Calculated properties

Compound, Space group, Theory, Volume per atom [Å3/atom]
Sn4NiCs4, #15, r2SCAN, 41.7
KTiF4, P4/mmm, HSE06+D3, 16.5